Task: estimate the r2SCAN+U result for Ti4O7 (C2/m).
Answer: n(Ti 3d) per atom summed over filled states 2.0, band center ε_3d − E_VBM of occupied Ti states -4.39 eV, n(O 2p) per atom summed over filled states 4.9 and band center ε_2p − E_VBM of occupied O states -4.75 eV

Q: What does DFT (r2SCAN) give for Y2TiNbSi2 (P-4m2)?
A: The n(Si 3p) per atom summed over filled states is 3.2 and the Si 3p-band center vs. EF (occupied states) is -2.33 eV.

Task: estimate the r2SCAN+rVV10 result for BiIn3S4 (Cc).
Answer: n(Bi 6s) per atom summed over filled states 1.8, band center ε_6s − E_VBM of occupied Bi states -9.97 eV, n(Bi 6p) per atom summed over filled states 2.8, band center ε_6p − E_VBM of occupied Bi states -2.26 eV, n(In 5s) per atom summed over filled states 1.1 and band center ε_5s − E_VBM of occupied In states -5.39 eV

Task: estimate the DFT (r2SCAN) result for K3Nd(PO4)2 (P21/m).
Answer: n(K 3p) per atom summed over filled states 6.0, band center ε_3p − E_VBM of occupied K states -11.48 eV, n(Nd 5d) per atom summed over filled states 1.2, band center ε_5d − E_VBM of occupied Nd states -3.36 eV, n(P 3p) per atom summed over filled states 1.1 and band center ε_3p − E_VBM of occupied P states -4.75 eV